Simulation summary

FeMnLa₂O₆ (R3̄) was studied in GGA-PBE, where its V/N equals 11.9 Å³/atom.